First-principles data

orthorhombic CdSnPAs (space group I2_12_12_1, no. 24), +2% biaxial strain in the (100) plane
functional: DFT-r2SCAN
lowest Γ-point phonon frequency excluding acoustic modes (imaginary reported as negative): 53.49 cm⁻¹

tetragonal LaAuAl3 (space group I4mm, no. 107)
functional: DFT-r2SCAN
mean density of states in a window of roughly ±0.2 eV centred on E_F: 0.238 states/eV per atom
orientationally averaged unscreened plasma frequency: 4.189 eV
intraband plasma frequency ω_p (E ∥ ab): 4.282 eV
intraband plasma energy for polarisation parallel to the c axis: 3.997 eV
direction-averaged ρλ: 22.40 10⁻¹⁶ Ω m²
product of resistivity and electron mean free path in the ab plane: 21.98 10⁻¹⁶ Ω m²

hexagonal MgAl5 (space group P-6m2, no. 187)
functional: DFT-HSE06
mean atomic volume: 17.3 A^3/atom

trigonal CdZn5S5Se (space group P3m1, no. 156)
functional: DFT-r2SCAN
mean atomic volume: 21.0 A^3/atom

monoclinic GaAlS2Se (space group Cm, no. 8), -1.2% uniaxial strain along [010]
functional: DFT-r2SCAN
calculated energy band gap: 2.43 eV

trigonal TiPb2O6 (space group P-31m, no. 162)
functional: DFT-PBEsol
formation enthalpy: -1.48 eV/atom

Cu2HgSnSe2STe (space group Cm)
functional: DFT-r2SCAN
mean interatomic distance between selenium and its 4 nearest neighbouring atoms: 2.546 Å
mean interatomic distance between sulfur and its 4 nearest neighbouring atoms: 2.409 Å

chalcopyrite ZnSiP2 (space group I-42d), +1% biaxial strain in the (001) plane
functional: DFT-r2SCAN
mean atomic volume: 19.1 A^3/atom

trigonal ordered Cs0.5Rb1.5KAs (space group P3m1, no. 156), at 3 GPa
functional: DFT-HSE06
calculated energy band gap: 0.76 eV

trigonal BaCa2SrNb2O9 (space group P-3m1, no. 164)
functional: DFT-r2SCAN
mean atomic volume: 15.7 A^3/atom

trigonal ZrVSe3Te (space group P3m1, no. 156)
functional: SCAN
mean density of states in a window of roughly ±0.2 eV centred on E_F: 0.327 states/eV per atom
spin polarization near the Fermi level: 71.89 %
highest spin moment of any atom: 1.597 Bohr magnetons

orthorhombic NbAl (space group Pnma, no. 62)
functional: r2SCAN-L
formation enthalpy: -0.30 eV/atom